Task: estimate the DFT (r2SCAN) result for MgCu2VTe4 (I-42m).
Answer: E$_{form}$ -0.36 eV/atom